Calculated properties

In2BiTe3(10-10) (No. 164), 3.8 Å thin film | DFT (PBE) | calculated energy gap: 0.00 eV